Formula  Case  Theory  Remark  Result
(101) surface of α-cristobalite SiO$_2$ with 4.9 Q³ silanols per nm²  reaction O-H* + SnMe(NMe2)3 → O-Sn(NMe2)3* + CH4 (first ligand exchange), 1.63 nm² surface cell  HSE06-D3(BJ)//r2SCAN+rVV10  -  calculated E$_{gap}$ (thin slab, incl. surface states, before reaction) 7.75 eV; vacuum-aligned highest occupied eigenvalue of the initial slab -9.20 eV; slab ε$_{LUMO}$ referenced to the vacuum level (before reaction) -1.44 eV; calculated thin-slab E$_g$ at the TS including surface states 4.14 eV; calculated energy gap of the reacted thin slab including surface states once any gaseous product has left 4.57 eV; highest occupied level of the slab relative to the vacuum level after the reaction and removal of any gaseous product -5.72 eV
β-Si$_3$N$_4$(0001) functionalized with 6.0 NH$_2$ and 6.0 NH per square nanometer  reaction N-H* + N-Sn(NMe2)3* → (N)2Sn(NMe2)2* + HNMe2 (later ligand exchange; following N-H* + Sn(NMe2)4 → N-Sn(NMe2)3* + HNMe2; the grafted Sn is bonded to one NH of the surface), 1.50 nm² surface cell  HSE06-D3(BJ)//r2SCAN+rVV10  may be largely strain  calculated energy gap of the reacted thin slab including surface states once any gaseous product has left 4.12 eV; highest occupied level of the slab relative to the vacuum level after the reaction and removal of any gaseous product -4.97 eV; position of the reacted slab's lowest empty electronic state relative to E$_{vac}$ after release of any product gas -0.85 eV